Computed values

Compound  Case  Method  Remark  Gibbs energy of the reactant complex relative to the separated reactants (25 °C) [kJ/mol]  Gibbs energy of the first transition state relative to the separated reactants (H transfer, 25 °C) [kJ/mol]  Gibbs energy of the first intermediate relative to the separated reactants (with the bond whole, 25 °C) [kJ/mol]  Gibbs energy of the second intermediate relative to the separated reactants (with the bond broken and nothing in its place, 25 °C) [kJ/mol]  Gibbs energy of the product complex relative to the separated reactants (25 °C) [kJ/mol]
Si–C bond cleavage in Si(OH)<sub>3</sub>-CH<sub>2</sub>SiH<sub>3</sub> (SiC or SiCO cluster model) via acid hydrolysis with H<sub>3</sub>O⁺ in water  1 further explicit water, etchant at 1 mol/L, dissociative path  PBE0-D3(BJ)/SMD//B3LYP-D4  this method missed its lab check; with so few waters the separated reactants lie too high, so the etchant seems too reactive  17.0  143.2  118.8  95.5  -28.2